## O3-KCrS2, (11-20) surface plane, film thickness 3.6 Å
PBE results
work function φ: 3.00 eV